Simulation summary

YHfB4 in P6/mmm was studied in r²SCAN, where its elastic constant (C11) equals 503 GPa, its elastic constant (C12) equals 46.0 GPa, its elastic constant (C13) equals 89.4 GPa, its elastic constant (C33) equals 411 GPa and its elastic constant (C44) equals 212 GPa. ThAuSi in P-6m2 was studied in r²SCAN, where its elastic constant (C11) equals 241 GPa, its elastic constant (C12) equals 106 GPa, its elastic constant (C13) equals 82.9 GPa, its elastic constant (C33) equals 165 GPa and its elastic constant (C44) equals 69.6 GPa. Ni<sub>8</sub>ZrY<sub>3</sub> in #160 was studied in r²SCAN, where its elastic constant (C11) equals 226 GPa, its elastic constant (C12) equals 101 GPa, its elastic constant (C13) equals 93.1 GPa, its elastic constant (C33) equals 231 GPa, its elastic constant (C44) equals 54.9 GPa and its elastic constant (C14) equals -10.6 GPa. TiFeCo2Ir2Al2 in P-4m2 was studied in r²SCAN, where its elastic constant (C11) equals 378 GPa, its elastic constant (C12) equals 92.3 GPa, its elastic constant (C13) equals 164 GPa, its elastic constant (C33) equals 302 GPa, its elastic constant (C44) equals 137 GPa and its elastic constant (C66) equals 68.6 GPa. Bi<sub>5</sub>Sr<sub>8</sub>Se in #82 was studied in r²SCAN+rVV10, where its elastic constant (C11) equals 70.8 GPa, its elastic constant (C12) equals 16.3 GPa, its elastic constant (C13) equals 15.4 GPa, its elastic constant (C33) equals 62.5 GPa, its elastic constant (C44) equals 11.2 GPa and its elastic constant (C66) equals 16.8 GPa. PuC<sub>10</sub>O<sub>2</sub>N<sub>2</sub>H<sub>10</sub>Cl<sub>4</sub> in #2 was studied in r²SCAN+rVV10, where its elastic constant (C24) equals 9.2 GPa, its elastic constant (C25) equals 4.4 GPa, its elastic constant (C26) equals -0.4 GPa, its elastic constant (C34) equals 3.8 GPa, its elastic constant (C35) equals 5.2 GPa and its elastic constant (C36) equals 1.6 GPa. Zr<sub>6</sub>Ba<sub>2</sub>O<sub>13</sub> in #12 was studied in r²SCAN, where its elastic constant (C46) equals 6.6 GPa. In<sub>3</sub>ZnLa<sub>2</sub> in #8 was studied in r²SCAN, where its elastic constant (C11) equals 113 GPa, its elastic constant (C12) equals 36.5 GPa, its elastic constant (C13) equals 21.1 GPa, its elastic constant (C22) equals 108 GPa, its elastic constant (C23) equals 40.7 GPa and its elastic constant (C33) equals 113 GPa. ZnPt<sub>6</sub>Ta in #123 was studied in r²SCAN, where its elastic constant (C11) equals 353 GPa, its elastic constant (C12) equals 197 GPa, its elastic constant (C13) equals 210 GPa, its elastic constant (C33) equals 343 GPa, its elastic constant (C44) equals 119 GPa and its elastic constant (C66) equals 118 GPa. Within r²SCAN, Al<sub>7</sub>Nb<sub>6</sub> in #166 is found to have an elastic constant (C11) of 289 GPa, an elastic constant (C12) of 91.8 GPa, an elastic constant (C13) of 87.4 GPa, an elastic constant (C33) of 305 GPa, an elastic constant (C44) of 92.6 GPa and an elastic constant (C14) of -6.1 GPa. MoMnF<sub>6</sub> in #2 was studied in r²SCAN+U, where its elastic constant (C11) equals 33.5 GPa, its elastic constant (C12) equals -5.0 GPa, its elastic constant (C13) equals 18.8 GPa, its elastic constant (C22) equals 32.3 GPa, its elastic constant (C23) equals 20.1 GPa and its elastic constant (C33) equals 60.3 GPa. Ni<sub>2</sub>ScSi<sub>3</sub> in #139 was studied in r²SCAN, where its elastic constant (C11) equals 257 GPa, its elastic constant (C12) equals 54.1 GPa, its elastic constant (C13) equals 119 GPa, its elastic constant (C33) equals 276 GPa, its elastic constant (C44) equals 93.4 GPa and its elastic constant (C66) equals 72.5 GPa. Ba3ZnIrO6 in C2/c was studied in r²SCAN, where its elastic constant (C44) equals 19.3 GPa, its elastic constant (C55) equals 65.6 GPa, its elastic constant (C66) equals 30.2 GPa, its elastic constant (C15) equals 13.6 GPa, its elastic constant (C25) equals -10.4 GPa and its elastic constant (C35) equals -0.2 GPa. Nb<sub>2</sub>Ti<sub>2</sub>Cu<sub>3</sub>O<sub>12</sub> in #12 was studied in r²SCAN, where its elastic constant (C44) equals 88.3 GPa, its elastic constant (C55) equals 155 GPa, its elastic constant (C66) equals 87.3 GPa, its elastic constant (C15) equals 1.6 GPa, its elastic constant (C25) equals 0.3 GPa and its elastic constant (C35) equals -3.4 GPa. Within r²SCAN, Ga<sub>2</sub>MnSc<sub>3</sub> in #65 is found to have an elastic constant (C44) of 68.3 GPa, an elastic constant (C55) of 69.2 GPa and an elastic constant (C66) of 18.5 GPa. Sm2Te4O11 in C2/c was studied in r²SCAN, where its elastic constant (C44) equals 39.0 GPa, its elastic constant (C55) equals 45.6 GPa, its elastic constant (C66) equals 48.3 GPa, its elastic constant (C15) equals -17.8 GPa, its elastic constant (C25) equals -10.5 GPa and its elastic constant (C35) equals -20.8 GPa. Within r²SCAN+rVV10, C<sub>18</sub>H<sub>26</sub>N<sub>4</sub>O<sub>12</sub>Zn in #2 is found to have an elastic constant (C24) of 0.7 GPa, an elastic constant (C25) of -2.5 GPa, an elastic constant (C26) of -7.3 GPa, an elastic constant (C34) of 0.0 GPa, an elastic constant (C35) of -7.4 GPa and an elastic constant (C36) of 1.0 GPa. Within r²SCAN, NiMoB in #62 is found to have an elastic constant (C44) of 190 GPa, an elastic constant (C55) of 171 GPa and an elastic constant (C66) of 210 GPa. ordered Mg<sub>0.25</sub>Zn<sub>0.75</sub>O in #8 was studied in r²SCAN, where its elastic constant (C11) equals 199 GPa, its elastic constant (C12) equals 110 GPa, its elastic constant (C13) equals 112 GPa, its elastic constant (C22) equals 210 GPa, its elastic constant (C23) equals 119 GPa and its elastic constant (C33) equals 200 GPa. ScMgPdGa in F-43m was studied in r²SCAN, where its elastic constant (C11) equals 115 GPa, its elastic constant (C12) equals 82.6 GPa and its elastic constant (C44) equals 60.2 GPa. Within r²SCAN+rVV10, GaGeS in #166 is found to have an elastic constant (C11) of 124 GPa, an elastic constant (C12) of 34.8 GPa, an elastic constant (C13) of 15.2 GPa, an elastic constant (C33) of 47.2 GPa, an elastic constant (C44) of 15.0 GPa and an elastic constant (C14) of -1.5 GPa. Within r²SCAN, BaSbO<sub>2</sub>Cl in #63 is found to have an elastic constant (C44) of 31.7 GPa, an elastic constant (C55) of 10.0 GPa and an elastic constant (C66) of 20.9 GPa. Within r²SCAN, AlSc<sub>5</sub> in #65 is found to have an elastic constant (C11) of 95.8 GPa, an elastic constant (C12) of 43.7 GPa, an elastic constant (C13) of 46.7 GPa, an elastic constant (C22) of 101 GPa, an elastic constant (C23) of 45.6 GPa and an elastic constant (C33) of 93.1 GPa. Within r²SCAN+rVV10, CuInGeSe4 in I-4 is found to have an elastic constant (C16) of -1.2 GPa.